compound & symmetry & case & method & remark & result \\
\hline
triclinic C2H7N3S2 & P-1 & at 2 GPa & DD-r²SCANH & - & theoretical band gap 3.10 eV \\
monoclinic C6H6FNO & P21 & - & rVV10 & - & density 1.384 g/cm³; mean distance to the nearest neighbour 1.153 Å; lattice constant a 3.956 Å; lattice constant b 7.582 Å; lattice constant c 10.29 Å; β of the conventional cell 98.90 ° \\
tetragonal Mg2CuAlTe4 & I-42m & - & DD-r²SCANH & - & theoretical smallest direct gap 2.728 eV \\
Ta5Al & Cmmm & +1.5% uniaxial strain along [010] & DFT-LDA & - & density of states within about 0.2 eV of the Fermi level 0.964 states/eV per atom \\
hexagonal In2SnAs & P63/mmc & - & HSE & - & bulk modulus 51 GPa \\
monoclinic CoNiGeSi & Pm & (001) plane strained biaxially by -1% & DFT-LDA & - & density of states within about 0.2 eV of the Fermi level 0.356 states/eV per atom \\
orthorhombic Ga6AlN3Sb4 & Imm2 & - & PET-OMAD-S (machine-learned potential) & without LO-TO splitting & top optical phonon 458 cm⁻¹ \\
orthorhombic Ga4AlInN6 & Cmmm & under uniaxial strain of +0.8% in the [001] direction & HSE & - & lattice constant a 4.283 Å; lattice constant b 12.69 Å; lattice constant c 4.320 Å; density 7.139 g/cm³; mean distance to the nearest neighbour 2.067 Å; shortest distance from Ga to its first shell of neighbours 1.993 Å \\
rhombohedral CaPdCl6 & R-3m & in the unit cell of SrPdCl6 & r²SCAN+D3(BJ) & - & mean distance to the nearest neighbour 2.405 Å; mean distance from the Ca site to its 6 nearest neighbours 2.980 Å \\
monoclinic Mg2AgGaSeO3 & Cm & - & DFT-LDA & doubtful: it includes the strain energy of another functional's geometry & energy of formation -1.73 eV per atom \\
ZnInPO & Pmc21 & -1.5% uniaxial strain along [100] & v2-sregTM & - & density of states within about 0.2 eV of the Fermi level 0.065 states/eV per atom \\
rhombohedral Na4HgP2 & R-3m & - & GW (G0W0 from PBE) & - & theoretical smallest direct gap 2.052 eV \\
cubic Cs2NaCrF6 & Fm-3m & - & HLE17 & - & largest spin moment on one atom 2.962 μB \\
hexagonal Pd3Sn & P63/mmc & - & SCAN+rVV10 & - & density of states within about 0.2 eV of the Fermi level 0.326 states/eV per atom \\
rhombohedral CoMn2TiO6 & R3 & - & r²SCAN & - & net moment 0.50 μB per atom \\
monoclinic C5H4Cl2OS2 & C2/c & - & rVV10 & - & lowest optical phonon at the zone centre (negative if imaginary) 49.09 cm⁻¹ \\